Calculated properties

| Crystal | Symmetry | Case | Functional | Remark | Result |
|---|---|---|---|---|---|
| Ti<sub>2</sub>WMoSi<sub>4</sub> | Pmm2, #25 | biaxially strained by +3% in the (001) plane, cell otherwise fixed | MACE-MPA-0 (machine-learned potential) | doubtful: it relaxed to a cell whose proportions differ from the given one's by over 8% | energy relative to the unstrained cell 30.64 meV/atom; mean in-plane stress, positive in tension 10.01 GPa |
| Ni<sub>2</sub>Cu<sub>5</sub> | C2/m, #12 | biaxially strained by -2% in the (001) plane | PET-OMat-S (machine-learned potential) | - | energy relative to the unstrained cell 6.716 meV/atom; mean in-plane stress, positive in tension -4.921 GPa |
| Ti<sub>5</sub>Al<sub>2</sub>C<sub>3</sub> | R-3m, #166 | uniaxial [1-100] strain of +2% | CHGNet 0.3.0 (machine-learned potential) | - | energy relative to the unstrained cell 2.066 meV/atom; uniaxial stress, positive in tension 2.579 GPa |
| Ba2PbSnO6 | P4/mmm | -1.5% uniaxial strain along [100] | MACE-MPA-0 (machine-learned potential) | - | energy relative to the unstrained cell 1.829 meV/atom; uniaxial stress, positive in tension -2.527 GPa |